{"formula": "cubic double perovskite strontium aluminum niobate", "case": "ε_biax = +2% in the (001) plane", "xc": "PBE0", "calculated lowest direct band-gap energy E_dir [eV]": 5.098}
{"formula": "PtPd2Au", "sg": "P4/mmm", "xc": "DFT (PBEsol)", "ρ × λ (directional average) [10⁻¹⁶ Ω m²]": 5.889, "product of resistivity and electron mean free path in the ab plane [10⁻¹⁶ Ω m²]": 5.800, "ρ0 × λ (∥ c) [10⁻¹⁶ Ω m²]": 6.077, "Poisson's ratio (Hill)": 0.384, "longitudinal wave speed cL in a polycrystal [km s⁻¹]": 4.187, "polycrystalline shear wave velocity [km s⁻¹]": 1.816}
{"formula": "LiBa4B3N6", "sg": "Im-3m", "xc": "r2SCAN meta-GGA", "calculated lowest direct band-gap energy E_dir [eV]": 2.981}
{"formula": "K6Cu2IBr3", "sg": "C2", "xc": "r2SCAN+D4", "average electron effective mass [m0]": 0.92}
{"formula": "Ti5Pt3", "sg": "Cmmm", "xc": "DFT (PBEsol)", "remark": "without LO-TO splitting", "top zone-centre optical mode [cm⁻¹]": 294}
{"formula": "CoPtSe4", "sg": "P2/m", "case": "+1.5% uniaxial deformation along [010]", "xc": "rVV10", "remark": "without LO-TO splitting", "top zone-centre optical mode [cm⁻¹]": 253}
{"formula": "CdAg2SnTe4", "sg": "I-42m", "xc": "r2SCAN meta-GGA", "lowest q = 0 optical phonon frequency ν_opt (minus sign if imaginary) [cm⁻¹]": 28.02}
{"formula": "LiBa4AuC2O10", "sg": "I-42m", "xc": "r2SCAN meta-GGA", "remark": "without LO-TO splitting", "top zone-centre optical mode [cm⁻¹]": 1431}
{"formula": "Sc2SeTe", "sg": "P63/mmc", "xc": "DFT (PBEsol)", "remark": "without LO-TO splitting", "top zone-centre optical mode [cm⁻¹]": 256}
{"formula": "TiAuZnSn", "sg": "Pmmm", "xc": "PET-OMAD-S (machine-learned potential)", "G_VRH [GPa]": 44.91, "Hill-averaged Young's modulus [GPa]": 119.1, "Poisson's ratio (Hill)": 0.326, "longitudinal wave speed cL in a polycrystal [km s⁻¹]": 4.076, "polycrystalline shear wave velocity [km s⁻¹]": 2.071, "Debye temperature from elastic constants [K]": 268.7}
{"formula": "Zn5S3SeTe", "sg": "R3m", "xc": "MACE-MPA-0 (machine-learned potential)", "formation energy per atom [eV per atom]": -0.69}
{"formula": "Cd2Zn3S2Se3", "sg": "R3m", "xc": "PET-OMat-S (machine-learned potential)", "V/N [A^3/atom]": 24.6}
{"formula": "ordered Mg0.75Zn0.25O", "sg": "Cmmm", "case": "ε_biax = +1.2% in the (001) plane", "xc": "r2SCAN meta-GGA", "calculated lowest direct band-gap energy E_dir [eV]": 4.119}
{"formula": "Rb3Cr3Se5S", "sg": "Cm", "xc": "HSE06 hybrid DFT", "average bond length from Se to its 3 closest atoms [angstrom]": 2.585, "average bond length from S to its 3 closest atoms [angstrom]": 2.480}
{"formula": "Hg3Zn4Se7", "sg": "R3", "case": "lattice parameters set to Cd3Zn4Se7 values", "xc": "DFT (PBEsol)", "remark": "without LO-TO splitting", "top zone-centre optical mode [cm⁻¹]": 218}
{"formula": "Hf2Nb2Cu", "sg": "I4/mmm", "xc": "r2SCAN meta-GGA", "DOS near EF (about ±0.2 eV) [states/eV per atom]": 0.910, "isotropically averaged Drude plasma energy [eV]": 4.843, "ab-plane unscreened plasma frequency [eV]": 5.478, "c-axis Drude plasma frequency [eV]": 3.217, "ρ × λ (directional average) [10⁻¹⁶ Ω m²]": 9.686, "product of resistivity and electron mean free path in the ab plane [10⁻¹⁶ Ω m²]": 7.639}